Computed values

AM05 gives K (Im-3m) a density of states within about 0.2 eV of the Fermi level of 0.754 states/eV per atom and a mean Fermi velocity of 8.249 10⁵ m/s.